DFT results

- HfZr4TaN6 [P3m1]: PBEsol elastic constant C33 559.5 GPa, elastic constant C44 136.7 GPa, ν (Hill average) 0.251, longitudinal wave velocity of the polycrystalline aggregate 7.196 km s⁻¹, transverse sound velocity vt of the polycrystalline aggregate 4.151 km s⁻¹, Debye temperature from elastic constants 608.7 K
- ordered CrSn0.5Ge1.5 [Amm2]: PET-OMat-S (machine-learned potential) bulk modulus K 140 GPa
- hexagonal WC, (11-20) plane strained biaxially by -1.5%: LDA (VWN) electronic DOS in a window of about ±0.2 eV centered on the Fermi energy 0.156 states/eV per atom, mean Fermi velocity ⟨vF⟩ 5.472 10⁵ m/s
- P4 Si1 Tl2 Zn1 [I-42m]: PBEsol bulk modulus K 70 GPa